r2SCAN run on Sc12TiAl3 (space group P4/mmm) finished: site moments (Ti) = -1.18 μB
r²SCAN+U run on LiCu2MnCl6 (space group C2/c, #15) finished: site moments (Cu) = -0.36 μB, site moments (Mn) = 4.47 μB
r²SCAN+rVV10 run on K3Bi2TiTe6 (space group C2/m) finished: site moments (Ti) = 0.94 μB
r2SCAN run on CoMnCr4S8 (space group F-43m) finished: site moments (Co) = -2.30 μB, site moments (Mn) = 4.08 μB, site moments (Cr) = 2.80 μB
r2SCAN run on Ti5NbCo6 (space group Immm, #71) finished: site moments (Nb) = 0.20 μB
r²SCAN+rVV10 run on La4SnSbN (space group Cmcm, #63) finished: site moments (Sn) = -0.03 μB
r²SCAN+rVV10 run on C40H24CuN6O6 (space group P-1, #2) finished: site moments (Cu) = 0.63 μB
r2SCAN run on Fe2CoPd3 (space group Cmmm, #65) finished: site moments (Fe) = 3.35 μB, site moments (Co) = 2.13 μB
r2SCAN run on U2PS (space group R-3m, #166) finished: site moments (U) = 2.28 μB, site moments (P) = -0.08 μB, site moments (S) = -0.05 μB
r2SCAN run on Li2YPuS4 (space group P2/m, #10) finished: site moments (Pu) = 4.69 μB
r²SCAN+U run on KLi2UBr6 (space group C2/c, #15) finished: site moments (U) = 2.78 μB
r2SCAN run on ScZr2In3 (space group Cmmm) finished: site moments (Sc) = 0.44 μB
r2SCAN run on Sr8Ca (space group I4/mmm, #139) finished: site moments (Ca) = 0.04 μB
r²SCAN+rVV10 run on Rb2ScUSe4 (space group P2/m) finished: site moments (Sc) = 0.09 μB, site moments (U) = 2.60 μB
r2SCAN run on Ti3Nb2In2 (space group C2/m) finished: site moments (Nb) = 0.16 μB
r2SCAN run on La8Ti (space group I4/mmm) finished: site moments (Ti) = 2.16 μB
r²SCAN+U+rVV10 run on CsTl2CrCl6 (space group P21/c, #14) finished: site moments (Cr) = 2.74 μB
r²SCAN+rVV10 run on C20H32Cl2CuN4O12 (space group P-1) finished: site moments (Cu) = 0.75 μB
r2SCAN run on LaCo3Zn2 (space group P6/mmm, #191) finished: site moments (La) = -0.17 μB, site moments (Co) = 1.71 μB
r²SCAN+U run on BaEu2CoO5 (space group Immm) finished: site moments (Eu) = 6.08 μB, site moments (Co) = 2.31 μB
r2SCAN run on LuPuO4 (space group P4/mmm, #123) finished: site moments (Pu) = 2.92 μB, site moments (O) = -0.06 μB
r²SCAN+U run on RbCoTeO6 (space group P312) finished: site moments (Co) = 1.61 μB, site moments (O) = 0.04 μB
r2SCAN run on HfCo2Ni (space group P4/mmm) finished: site moments (Hf) = -0.22 μB, site moments (Co) = 1.28 μB, site moments (Ni) = -0.04 μB
r²SCAN+rVV10 run on Ba8RhIr2 (space group C2/m) finished: site moments (Rh) = 0.08 μB